Computed values

## Al3Ni in Pnma, native aluminum interstitial
DFT (r2SCAN) results
remark: not checked against measurements; its lowest form is Al on Ni's site plus Ni interstitial
effective formation energy at 300 °C and exact stoichiometry: 2.02 eV
complex binding energy (Al on Ni's site and Ni interstitial, energy cost of separating the pair): 0.81 eV